First-principles data

crystal; symmetry; system; experiment; method; remark; result
theta-Al2O3(100) surface; -; thickness t = 17.4 Å; -; GGA-PBE; -; "average nearest-neighbor distance 1.798 Å; geometric slab thickness excluding atomic radii 15.48 Å; minimum atomic pair distance r_min 1.758 Å"
Cu2Sb-type Mn2As(001) surface; -; thickness t = 12.6 Å; -; GGA-PBE; -; work function φ 3.57 eV
L12 Pt3Zn(111) surface; Pm-3m, #221; thickness t = 6.7 Å; -; GGA-PBE; doubtful: it includes the strain energy of another functional's geometry; specific surface energy 1.34 J/m^2
C4 Nb1 Si3; P3m1, #156; point defect P_C (site 2 of 4), on 1 of 16 sublattice sites; -; BLYP; doubtful: it includes the strain energy of another functional's geometry; substitution energy 0.87 eV
LiNbO3-type ZnTiO3; -; point defect Al_Zn, 25% Al doping; -; LDA; -; "total magnetic moment per cell 1 Bohr magnetons; largest local spin magnetic moment μ_spin 0.327 Bohr magnetons"
W2S3Se; Pmn21; sheet, 1 layer; -; HSE; doubtful; E_vac − E_VBM 6.12 eV
Br1 K1 O3(11-20) surface; R3m, #160; thickness t = 14.8 Å; -; HSEsol; -; E_vac − E_CBM 2.21 eV
ordered Ta0.5Nb0.5As0.5P0.5; Imm2, #44; -; -; LDA; -; DOS near EF (about ±0.2 eV) 0.162 states/eV per atom
HgZnSiSe4; I-4; neutral Hg vacancy, 35-atom cell; -; GGA-PBE; doubtful: the moment doesn't fit the electron count, so bands are partly filled on this k-mesh; "total magnetic moment per cell 1.715 Bohr magnetons; largest local spin magnetic moment μ_spin 0.121 Bohr magnetons"
half-Heusler MgCuSb; -; point defect Hg_Cu, on 1 of 8 sublattice sites; -; revPBE; -; DOS near EF (about ±0.4 eV) 0.164 states/eV per atom
ordered Sn0.25Si0.75; I-42d, #122; -; -; GFN1-xTB (tight binding); -; average volume per atom 17.5 Å³ per atom
CrFeTe2 (chromium iron telluride); Imm2, #44; -; -; LDA; -; "DOS near EF (about ±0.2 eV) 0.979 states/eV per atom; spin polarization P close to the Fermi level -29.09 %; largest local spin magnetic moment μ_spin 3.180 Bohr magnetons"
NbP (niobium phosphide); I41md, #109; (110) face, thickness t = 14.2 Å; -; r²SCAN; doubtful: it includes the strain energy of another functional's geometry; specific surface energy 2.26 J/m^2
Ru; Fm-3m; (111) surface, 13.0 Å film; Ru (P63/mmc): work function 4.6 eV (polycrystal); GGA-PBE; -; work function φ 4.98 eV
ordered Hf0.5Zr0.5Se2; C2/m, #12; freestanding sheet, 2L; -; LDA; -; E_vac − E_CBM 5.44 eV
hexagonal diamond Sn; P63/mmc, #194; -; Sn (A5, I41/amd): density 7.3 g/cm³ (298 K); GGA-PBE; -; "length of lattice vector a 4.688 Å; length of lattice vector c 7.703 Å; mass per unit volume 5.378 g/cm3; average nearest-neighbor distance 2.873 Å; shortest distance between non-H atoms 2.873 Å"
ordered YIn0.5Ga0.5AlN3; P1, #1; -; -; optB88-vdW; -; average volume per atom 13.9 Å³ per atom
ordered Ge0.25Si0.75; C2/m, #12; point defect Ga_Ge, on 1 of 8 sublattice sites; -; PET-OMAD-S (machine-learned potential); -; substitution energy 0.18 eV
Bi2 O2 Se1(101) surface; I4/mmm, #139; thickness t = 3.7 Å; -; HSE06@PBE; -; theoretical minimum direct band gap 2.805 eV
NbWGe2Si2; Cm; (010) surface, 8.2 Å film; -; GGA-PBEsol; -; DOS near EF (about ±0.2 eV) 0.605 states/eV per atom
ordered Na0.5Li0.5Ta0.5Nb0.5O3; R3, #146; -; -; GGA-PBE; -; "mass per unit volume 5.306 g/cm3; average nearest-neighbor distance 1.976 Å; length of lattice vector a 5.324 Å; length of lattice vector c 15.29 Å; mean interatomic distance between niobium and its 3 nearest neighbouring atoms 1.894 Å; mean interatomic distance between tantalum and its 3 nearest neighbouring atoms 1.929 Å"
HfMoN2 (hafnium molybdenum nitride); P-6m2, #187; (11-20) face, thickness t = 4.5 Å; -; r²SCAN; doubtful: it includes the strain energy of another functional's geometry; specific surface energy 1.74 J/m^2
Fe2S3 (iron sulfide); R-3c, #167; -; -; SevenNet-0 (machine-learned potential); -; average volume per atom 14.1 Å³ per atom
ordered LiBr0.5Cl0.5; P4/mmm, #123; -; -; GGA-PBEsol; -; "mass per unit volume 2.967 g/cm3; average nearest-neighbor distance 2.621 Å; mean interatomic distance between bromine and its 6 nearest neighbouring atoms 2.625 Å; mean interatomic distance between chlorine and its 6 nearest neighbouring atoms 2.625 Å"
YSc2Al2N5; Immm; -; -; LDA; -; average electron effective mass 0.32 mₑ
C5 Si3 Ti2; Cm, #8; point defect N_C (site 1 of 5), on 1 of 15 sublattice sites; -; GGA-PBEsol; -; "length of lattice vector a 10.37 Å; b-axis lattice constant 3.131 Å; length of lattice vector c 7.896 Å; doped-site bond distance d_avg, averaged over the 4 nearest neighbours 1.926 Å; atomic volume change ΔΩ/Ω0 -0.843 %"
intermetallic Ni4AgCuSn2; P4/mmm, #123; point defect Sb_Sn (14-fold site), 25% Sb doping; -; GGA-PBE; -; DOS near EF (about ±0.4 eV) 0.586 states/eV per atom
Sc2InAlN4; R-3m; -; -; GGA-PBEsol; -; average volume per atom 10.8 Å³ per atom
Ti3Nb3Al2C4 (titanium niobium aluminum carbide); P3m1, #156; point defect Hg_Al (next to 6 Al and 6 Nb), 25% Hg doping; -; PW91; -; DOS near EF (about ±0.4 eV) 0.367 states/eV per atom
C1 N3 Nb2 Ti2; I4/mmm, #139; -; -; LDA; -; "length of lattice vector a 4.306 Å; length of lattice vector c 8.566 Å"
CdO (cadmium oxide); F-43m, #216; (110) face, thickness t = 7.3 Å; -; r2SCAN+D4; -; E_vac − E_CBM 5.01 eV
ordered In0.75Al0.25N; P3m1, #156; neutral point defect In_Al, 32-atom host supercell; -; HSE06@PBE; -; "theoretical largest energy gap near the Fermi level 1.201 eV; theoretical ε(lowest unoccupied) − ε(highest occupied) 1.201 eV"